First-principles data

We ran PBEsol on MgHgZnS3 (P3m1) (-2.4% biaxial strain in the (0001) plane) and found that its wavenumber of the lowest-lying optical phonon at the Brillouin zone centre (negative if imaginary) is 27.38 cm^-1.